First-principles data

W2PtAl5 [P4/mmm] was studied in PET-OMat-S (machine-learned potential), where its elastic stiffness coefficient c44 equals 72.82 GPa. CoPdPt [P3m1] was studied in MACE-MPA-0 (machine-learned potential), where its elastic stiffness coefficient c44 equals 69.92 GPa, its Voigt-Reuss-Hill Poisson ratio ν_VRH equals 0.330, its vL (polycrystal) equals 4.747 km s⁻¹, its S-wave velocity of the polycrystalline material equals 2.392 km s⁻¹ and its Debye temperature from elastic wave velocities equals 328.7 K. ordered Ga0.2Al0.8P [R3m] was studied in PET-OMat-S (machine-learned potential), where its elastic stiffness coefficient c44 equals 42.80 GPa. Within PET-MAD-S 1.6 (machine-learned potential), ordered Si1.5Ge0.5C [P3m1] is found to have an elastic stiffness coefficient c44 of 79.24 GPa.